compound & case & functional & remark & spin-up minus spin-down s-electron count in the atomic PAW sphere [electrons] \\
\hline
low-density a-InGaZnO$_{4}$ (ρ = 4.75 g/cm³) & H atom (no metal; nearest O at 2.59 and 3.43 Å; H at 0.747 Å) at an O vacancy holding two H (charge +1; as H2; the missing O was bonded to 1 Ga and 2 Zn; nearest metals Ga at 1.8 Å, Zn at 2.6 Å, Zn at 2.8 Å, In at 3.1 Å and Ga at 3.7 Å) & HSE06 on r2SCAN geometries & a learned potential made the glass; the structure isn't a minimum in HSE06; this form is never the stable one in HSE06 & 0.001 \\